Computed values

## Ca3SiO in Pnma, La on Ca's site
a hydrogen-like model (on r²SCAN+rVV10's band mass) results
remark: a hydrogen-like estimate
La donor level below the conduction band minimum: 0.00 eV
min(E_T − E_V, E_C − E_T) for the deepest defect level: 0.00 eV